crystal, case, method, remark, result
free-standing (111) slab of polar orthorhombic (Pca21) HfO₂ with 5 cation layers, "polar c axis, optimized in-plane lattice constants, as-cut surface areas used, unpassivated", r2SCAN+rVV10, this method missed its lab check, cation layer 1–2 spacing change vs. bulk (layer 1 at the positive polar face) 1.4 %; cation layer 2–3 spacing change vs. bulk (layer 1 at the positive polar face) 1.8 %; cation layer 3–4 spacing change vs. bulk (layer 1 at the positive polar face) 1.8 %; cation layer 4–5 spacing change vs. bulk (layer 1 at the positive polar face) 1.4 %
"t-Hf₀.₅Zr₀.₅O₂ (101) slab in vacuum (P42/nmc, 8 cation layers)", "indexed on a 3.6 × 3.6 × 5.2 Å cell, Hf and Zr in alternate planes, in-plane lattice relaxed, with areas as cut, bare", r2SCAN+rVV10, this method missed its lab check, percentage change from bulk in the separation of cation layers 1 and 2 (labelled from the surface whose vacuum level is higher) 1.0 %; percentage change from bulk in the separation of cation layers 2 and 3 (labelled from the surface whose vacuum level is higher) 3.2 %; percentage change from bulk in the separation of cation layers 3 and 4 (labelled from the surface whose vacuum level is higher) 3.9 %; percentage change from bulk in the separation of cation layers 4 and 5 (labelled from the surface whose vacuum level is higher) 4.1 %; percentage change from bulk in the separation of cation layers 5 and 6 (labelled from the surface whose vacuum level is higher) 3.9 %; percentage change from bulk in the separation of cation layers 6 and 7 (labelled from the surface whose vacuum level is higher) 3.3 %
"m-ZrO₂ (011) slab in vacuum (P21/c, 8 cation layers)", "F substituted for O at 2 F per O, 3 O replaced per 38 Å² on each face", r2SCAN+rVV10, not checked against measurements, "bulk-referenced out-of-plane strain between cation planes 1 and 2 (labeled from the surface, two-face average) 4.3 %; bulk-referenced out-of-plane strain between cation planes 2 and 3 (labeled from the surface, two-face average) -2.9 %; bulk-referenced out-of-plane strain between cation planes 3 and 4 (labeled from the surface, two-face average) 5.9 %; bulk-referenced out-of-plane strain between cation planes 4 and 5 (labeled from the surface, two-face average) -3.6 %"